Compound, Space group, System, Theory, "Orientationally averaged lattice thermal conductivity κ_lat with boundary scattering in 20 nm grains and a modified mass for one element (HSE06-BTE, T = 300 K) [W/(m K)]"
monoclinic GaAlO3, C2/m, "temperature: 300, grain: 20, mass of: Ga, mass: 27.0", "Boltzmann equation in the hybrid HSE06, with Ga's mass set to 27", 10.62